Computed values

## Ga12Sn3Sb6Te2S (Fmm2, orthorhombic)
PBE0 results
energy relative to the composition-weighted average of Ga4SnSb2Te and Ga4SnSb2S in their Fmm2 forms: 3.852 meV per atom